crystal, functional, grafting energy [eV per site]
"H/OH-modified (111) diamond (θ_H = 2/3, θ_OH = 1/3)", DFT-PBEsol, 0.303